1. clean (1̄11)-oriented monoclinic ZrO₂ surface, surface Zr atom (bonded to 6 O, and to Cl of the adsorbate; 1.4 Å below the adsorbate-free surface's top heavy atom) beside intact adsorbed SiMe3Cl, coverage 0.75 per nm²: r2SCAN on r2SCAN+rVV10 geometries (remark: at best metastable, as a reacted form is lower) ground-state q_Bader(Zr) 2.63 e, Bader charge on Zr in the core-hole state, including the charge of the hole 2.66 e